First-principles data

Within r2SCAN+rVV10, a vacuum-separated ZrO2 (011) slab containing 8 cation planes and constructed from the non-centrosymmetric orthorhombic structure (space group Pca2_1) (polar axis c, with 1 NH3 taken up on each face per 38 Å² cell) (remark: not checked against measurements; it may have no barrier to the lower form; only metastable) is found to have a polar displacement ratio u_mid/u_bulk (mid-film component along u_bulk) of 63 %, a magnitude of the in-plane relative cation–anion displacement in the middle of the slab of 0.193 angstrom and a cation off-centring towards the positive face, measured relative to the anions at the film centre of 0.067 angstrom.
Within r2SCAN+rVV10, a vacuum-separated HfO2 (011) slab containing 8 cation planes and constructed from the non-centrosymmetric orthorhombic structure (space group Pca2_1) (polar axis c, 1×2 cell, with 3 × (F⁻ added on the positive face and O replaced by F on the negative face) per 74 Å² cell) (remark: not checked against measurements; it may have no barrier to the lower form; only metastable) is found to have a polar displacement ratio u_mid/u_bulk (mid-film component along u_bulk) of 139 %, a magnitude of the in-plane relative cation–anion displacement in the middle of the slab of 0.266 angstrom and a cation off-centring towards the positive face, measured relative to the anions at the film centre of 0.299 angstrom.